At the r²SCAN+rVV10 level, the 121Sb Mössbauer spectrum of K3PuSb2Se6 (C2/m, No. 12) shows a δ(Sb) relative to InSb of -8.37 mm/s, a Sb quadrupole interaction eQV_zz of 0.78 mm/s, an electric field gradient Vzz at Sb of -1.77 ×10²¹ V/m² and a η of the EFG at Sb of 0.06. According to DFT (r2SCAN), the 121Sb Mössbauer spectrum of Zr5Sn3Sb (P6_3/mcm, No. 193) has a δ(Sb) relative to InSb of 0.98 mm/s, a Sb quadrupole interaction eQV_zz of -10.69 mm/s, an electric field gradient Vzz at Sb of 24.4 ×10²¹ V/m² and a η of the EFG at Sb of 0.00. According to r²SCAN+rVV10, the 121Sb Mössbauer spectrum of Cs4SbBr (C2/c, No. 15) has a δ(Sb) relative to InSb of 0.53 mm/s, a Sb quadrupole interaction eQV_zz of -5.29 mm/s, an electric field gradient Vzz at Sb of 12.1 ×10²¹ V/m² and a η of the EFG at Sb of 0.27. According to r²SCAN+rVV10, the 121Sb Mössbauer spectrum of Sr5Bi2Sb2 (Cmce) has a δ(Sb) relative to InSb of 0.71 mm/s, a Sb quadrupole interaction eQV_zz of -20.27 mm/s, an electric field gradient Vzz at Sb of 46.2 ×10²¹ V/m² and a η of the EFG at Sb of 0.04. At the r²SCAN+rVV10 level, the 121Sb Mössbauer spectrum of La6NiSb2 (P-62m, No. 189) shows a δ(Sb) relative to InSb of 1.32 mm/s, a Sb quadrupole interaction eQV_zz of 0.88 mm/s, an electric field gradient Vzz at Sb of -2.01 ×10²¹ V/m² and a η of the EFG at Sb of 0.68. According to DFT (r2SCAN), the 121Sb Mössbauer spectrum of Y6Ge2SbS3 (C2/m, No. 12) has a δ(Sb) relative to InSb of 1.56 mm/s, a Sb quadrupole interaction eQV_zz of -1.10 mm/s, an electric field gradient Vzz at Sb of 2.50 ×10²¹ V/m² and a η of the EFG at Sb of 0.61. At the DFT (r2SCAN) level, the 121Sb Mössbauer spectrum of RhBiSb (P2_1/c, No. 14) shows a δ(Sb) relative to InSb of -0.48 mm/s, a Sb quadrupole interaction eQV_zz of 8.68 mm/s, an electric field gradient Vzz at Sb of -19.8 ×10²¹ V/m² and a η of the EFG at Sb of 0.36. According to DFT (r2SCAN), the 121Sb Mössbauer spectrum of Cu4SbP10 (R3m, No. 160) has a δ(Sb) relative to InSb of -2.47 mm/s. According to r²SCAN+rVV10, the 121Sb Mössbauer spectrum of Bi3SbAs4 (Pm-3m, No. 221) has a δ(Sb) relative to InSb of -4.36 mm/s and a Sb quadrupole interaction eQV_zz of 0.00 mm/s. At the r²SCAN+rVV10 level, the 121Sb Mössbauer spectrum of CsTl2SbBr6 (R3, No. 146) shows a δ(Sb) relative to InSb of -9.79 mm/s, a Sb quadrupole interaction eQV_zz of 0.18 mm/s, an electric field gradient Vzz at Sb of -0.42 ×10²¹ V/m² and a η of the EFG at Sb of 0.00. At the DFT (r2SCAN) level, the 121Sb Mössbauer spectrum of Mo2SbSe2 (P2_1/m, No. 11) shows a δ(Sb) relative to InSb of 0.08 mm/s, a Sb quadrupole interaction eQV_zz of -13.51 mm/s, an electric field gradient Vzz at Sb of 30.8 ×10²¹ V/m² and a η of the EFG at Sb of 0.36. According to DFT (r2SCAN), the 121Sb Mössbauer spectrum of YIrSb (Pnma, No. 62) has a δ(Sb) relative to InSb of 2.43 mm/s, a Sb quadrupole interaction eQV_zz of -2.97 mm/s, an electric field gradient Vzz at Sb of 6.78 ×10²¹ V/m² and a η of the EFG at Sb of 0.31. According to DFT (r2SCAN), the 121Sb Mössbauer spectrum of HfZrSbAs (P63mc) has a δ(Sb) relative to InSb of 1.58 mm/s, a Sb quadrupole interaction eQV_zz of 1.44 mm/s, an electric field gradient Vzz at Sb of -3.28 ×10²¹ V/m² and a η of the EFG at Sb of 0.00. According to DFT (r2SCAN), the 121Sb Mössbauer spectrum of Pd8ZnSb2 (C2/m, No. 12) has a δ(Sb) relative to InSb of 1.56 mm/s, a Sb quadrupole interaction eQV_zz of -2.89 mm/s, an electric field gradient Vzz at Sb of 6.60 ×10²¹ V/m² and a η of the EFG at Sb of 0.36. At the DFT (r2SCAN) level, the 121Sb Mössbauer spectrum of Ho5Au2Sb (I4/mcm, No. 140) shows a δ(Sb) relative to InSb of 1.73 mm/s, a Sb quadrupole interaction eQV_zz of 2.44 mm/s, an electric field gradient Vzz at Sb of -5.56 ×10²¹ V/m² and a η of the EFG at Sb of 0.00. According to r²SCAN+rVV10, the 121Sb Mössbauer spectrum of Ba4SbAsO (Cmcm, No. 63) has a δ(Sb) relative to InSb of 1.31 mm/s, a Sb quadrupole interaction eQV_zz of 2.66 mm/s, an electric field gradient Vzz at Sb of -6.08 ×10²¹ V/m² and a η of the EFG at Sb of 0.66.